[r2SCAN meta-GGA] AgCu5 in P4/mmm: lowest optical phonon frequency at Γ (imaginary shown as negative) = 79.84 1/cm
[HSE06 hybrid DFT] LT-TiPtGe, +1.5% biaxial strain in the (110) plane: calculated Eg^dir = 2.409 eV